r2SCAN on r2SCAN+rVV10 geometries run on clean (001) face of HfO₂ in the monoclinic phase, intact adsorbed N2, at a coverage of 0.95/nm² (remark: the surface is metastable, as it has a lower form) finished: ΔE_vac relative to the adsorbate-free surface = -0.26 eV